{"formula": "Ni7Pt4Te", "sg": "I4/mmm", "xc": "r2SCAN", "remark": "the magnetic order is undecided", "total magnetic moment per atom [Bohr magnetons per atom]": 0.6}
{"formula": "CsCl-type PdCu", "xc": "r2SCAN", "total magnetic moment per atom [Bohr magnetons per atom]": 0.0}
{"formula": "ScMnCu4", "sg": "F-43m", "xc": "LDA", "total magnetic moment per atom [Bohr magnetons per atom]": 0.7}
{"formula": "AlGeAsO6", "sg": "P42nm", "xc": "r2SCAN+rVV10", "total magnetic moment per atom [Bohr magnetons per atom]": 0.0}
{"formula": "TlCuZn10S12", "sg": "Cm", "xc": "r2SCANh", "total magnetic moment per atom [Bohr magnetons per atom]": 0.0}
{"formula": "A15 W3Si", "sg": "Pm-3n", "xc": "r2SCAN", "total magnetic moment per atom [Bohr magnetons per atom]": 0.0}
{"formula": "Si2S3", "sg": "P-31m", "xc": "r2SCAN+rVV10", "total magnetic moment per atom [Bohr magnetons per atom]": 0.0}
{"formula": "Ta3B2C2", "sg": "P63/mmc", "xc": "r2SCAN", "total magnetic moment per atom [Bohr magnetons per atom]": 0.0}
{"formula": "Pt2Sb", "sg": "Pnma", "xc": "r2SCAN", "total magnetic moment per atom [Bohr magnetons per atom]": 0.0}
{"formula": "TaCu3Po3Se", "sg": "Pma2", "xc": "r2SCAN", "total magnetic moment per atom [Bohr magnetons per atom]": 0.0}
{"formula": "ScWC2", "sg": "Pnma", "xc": "r2SCAN", "total magnetic moment per atom [Bohr magnetons per atom]": 0.0}
{"formula": "NiPt2Si6", "sg": "P-3m1", "xc": "r2SCAN", "total magnetic moment per atom [Bohr magnetons per atom]": 0.0}